monoclinic EuGdAgTe3 (P21/m, #11) | r2SCAN+rVV10 | bare plasma frequency ωpl: 0.41 eV | √⟨v_F²⟩: 1.34 ×10⁵ m/s | ρλ: 707 ×10⁻¹⁶ Ω m² | min. plasma freq.: 0.15 eV | ωp,max: 0.49 eV | product of resistivity and electron mean free path along the most favourable axis: 492 ×10⁻¹⁶ Ω m²
tetragonal TaNb2Ru (P4/mmm, #123) | r2SCAN | number of 5d electrons per tantalum atom in filled states: 4.0 | band center ε_5d − EF of occupied Ta states: -2.07 eV | number of 4d electrons per niobium atom in filled states: 4.1 | band center ε_4d − EF of occupied Nb states: -2.52 eV | number of 4d electrons per ruthenium atom in filled states: 7.3 | band center ε_4d − EF of occupied Ru states: -3.08 eV